DFT results

Task: estimate the one-shot HSE06 on r2SCAN+rVV10 orbitals and geometries result for a free-standing (101) film of 6 cation layers cut from rutile (P42/mnm) TiO2 (2×1 cell, with 2 HF taken up on each face per 50 Å² cell) (remark: not checked against measurements; sensitive to the arrangement of H; one-shot gaps come out too wide in this compound; the k-mesh can miss a band edge).
Answer: electron affinity E_vac − E_C (avg. of both sides) 4.44 eV and calculated electronic band gap (counting any surface states) 4.06 eV

Q: What does r2SCAN+rVV10 give for an unsupported 8-cation-layer Hf0.5Zr0.5O2 (110) slab cleaved from the monoclinic P21/c phase (Hf and Zr in alternate planes, with 2 H2O taken up on each face per 38 Å² cell) (remark: not checked against measurements; sensitive to the arrangement of H; the k-mesh can miss a band edge)?
A: The E_ea relative to the bulk conduction-band edge (mean of both sides) is 1.48 eV.

Task: estimate the one-shot HSE06 on r2SCAN+rVV10 orbitals and geometries result for a free-standing (111) film of 5 cation layers cut from polar orthorhombic (Pca21) HfO2 (polar axis c, 1×2 cell, with 1 × (OH⁻ added on the positive face and H⁺ added on the negative face) per 90 Å² cell) (remark: not checked against measurements; sensitive to the arrangement of H; the k-mesh can miss a band edge).
Answer: electron affinity from the bulk CBM at the positive polar surface 1.14 eV and electron affinity E_vac − E_C (bulk E_C, surface with negative bound polarization charge) 2.05 eV

Task: estimate the HSE06 on r2SCAN+rVV10 geometries result for an isolated slab of 2 cation layers cleaved from bulk rutile SnO2 (P42/mnm) along the (100) plane (bare) (remark: not checked against measurements; the k-mesh can miss a band edge).
Answer: E_ea relative to the bulk conduction-band edge (mean of both sides) 6.22 eV

Task: estimate the one-shot HSE06 on r2SCAN+rVV10 orbitals and geometries result for an unsupported 8-cation-layer ZrO2 (011) slab cleaved from the monoclinic P21/c phase (with 1 HF taken up on each face per 38 Å² cell) (remark: not checked against measurements; sensitive to the arrangement of H; the k-mesh can miss a band edge).
Answer: E_ea relative to the bulk conduction-band edge (mean of both sides) 3.00 eV

Q: What does r2SCAN+rVV10 give for a cubic ZnO (100) slab model (rock salt, Fm-3m, 5 cation layers, no substrate) (bare) (remark: not checked against measurements; the k-mesh can miss a band edge)?
A: The E_ea relative to the bulk conduction-band edge (mean of both sides) is 3.73 eV.

Task: estimate the r2SCAN+rVV10 result for a free-standing (11-20)-cut membrane of corundum-structured Ga2O3 (R-3c) comprising 6 cationic layers (indexed on a 5.0 × 5.0 × 13.4 Å cell, with 2 HF taken up on each face per 39 Å² cell) (remark: not checked against measurements; sensitive to the arrangement of H; the k-mesh can miss a band edge).
Answer: E_ea relative to the bulk conduction-band edge (mean of both sides) 4.68 eV